DFT results

AuInAs₂ (No. 10) | r2SCAN | barycentre of the filled part of the As 4s band referenced to the Fermi energy -11.08 eV | arsenic 4p occupation number per atom 3.5 | barycentre of the filled part of the As 4p band referenced to the Fermi energy -3.72 eV
UTe₄Cl₆ (No. 12) | r²SCAN+rVV10 | barycentre of the filled part of the Te 5p band referenced to the Fermi energy -3.23 eV | chlorine 3p occupation number per atom 5.4 | barycentre of the filled part of the Cl 3p band referenced to the Fermi energy -3.21 eV
TlCu2OsCl8 (P-1) | r²SCAN+U+rVV10 | barycentre of the filled part of the Os 5d band referenced to the Fermi energy -3.87 eV | chlorine 3p occupation number per atom 5.4 | barycentre of the filled part of the Cl 3p band referenced to the Fermi energy -3.57 eV
MnInCr₄Se₈ (No. 216) | r2SCAN | barycentre of the filled part of the Cr 3d band referenced to the Fermi energy -3.00 eV | selenium 4p occupation number per atom 4.7 | barycentre of the filled part of the Se 4p band referenced to the Fermi energy -3.92 eV
Sn3SeS2 (C2/c) | r²SCAN+rVV10 | barycentre of the filled part of the S 3p band referenced to the Fermi energy -3.97 eV
BaNiPaSe4 (P21/m) | r²SCAN+rVV10 | barycentre of the filled part of the Pa 5f band referenced to the Fermi energy -1.60 eV | selenium 4p occupation number per atom 4.6 | barycentre of the filled part of the Se 4p band referenced to the Fermi energy -3.52 eV
Y₆C₂TeSe₃ (No. 12) | r2SCAN | barycentre of the filled part of the Te 5p band referenced to the Fermi energy -4.25 eV | selenium 4p occupation number per atom 4.7 | barycentre of the filled part of the Se 4p band referenced to the Fermi energy -4.23 eV
Sc3AsP2 (Pnma) | r2SCAN | barycentre of the filled part of the P 3p band referenced to the Fermi energy -2.62 eV
La₄PTe₃ (No. 166) | r²SCAN+rVV10 | barycentre of the filled part of the Te 5s band referenced to the Fermi energy -12.09 eV | tellurium 5p occupation number per atom 4.4 | barycentre of the filled part of the Te 5p band referenced to the Fermi energy -3.85 eV
CsTl₂HgBr₆ (No. 8) | r²SCAN+rVV10 | barycentre of the filled part of the Hg 5d band referenced to the Fermi energy -6.49 eV | bromine 4p occupation number per atom 5.4 | barycentre of the filled part of the Br 4p band referenced to the Fermi energy -2.20 eV
LaCoPdAs₂ (No. 129) | r2SCAN | barycentre of the filled part of the Pd 4d band referenced to the Fermi energy -3.12 eV | arsenic 4s occupation number per atom 1.5 | barycentre of the filled part of the As 4s band referenced to the Fermi energy -11.55 eV | arsenic 4p occupation number per atom 3.6 | barycentre of the filled part of the As 4p band referenced to the Fermi energy -3.83 eV
Cs₂InSbI₆ (No. 148) | r²SCAN+rVV10 | barycentre of the filled part of the Sb 5s band referenced to the Fermi energy -9.86 eV | antimony 5p occupation number per atom 2.6 | iodine 5p occupation number per atom 5.4 | barycentre of the filled part of the I 5p band referenced to the Fermi energy -3.44 eV